Computed values

| Compound | Space group | Theory | V/N [Å^3/atom] |
|---|---|---|---|
| ordered PtAl0.5Ga0.5Ge | P-4m2 | PET-OMat-S (machine-learned potential) | 18 |